Calculated properties

a (11-20)-oriented rhombohedral Ga4AlAs3Sb2 surface [R3m] (4.1 Å slab) was studied in r2SCAN meta-GGA, where its mean distance to the nearest neighbour equals 2.462 Å, its distance between the film's outermost nuclei equals 2.994 Å and its shortest distance between two atoms equals 2.390 Å.

Within r2SCAN+rVV10, substitutional molybdenum on the iron site in cubic FeCo2Ga [Fm-3m] (on 1 of 8 sublattice sites) is found to have a density of states within about 0.4 eV of the Fermi level of 0.360 states/eV per atom, a spin polarisation near the Fermi level of 17.01 %, a net spin moment of the cell of 38.24 μB and a largest spin moment on one atom of 2.994 μB.

Within HISS+SOC, a (11-20)-oriented trigonal ZrTa2SiC4 surface [P3m1] (6.7 Å slab) (remark: doubtful: this k-mesh is coarse for a metal) is found to have an ionization potential of 4.20 eV.

Within r2SCAN+rVV10, a (11-20)-oriented trigonal RbLiRuF6 surface [P312] (7.9 Å slab) (remark: doubtful: the gap is so narrow that the bands may be crossed or inverted) is found to have a theoretical band gap of 0.10 eV.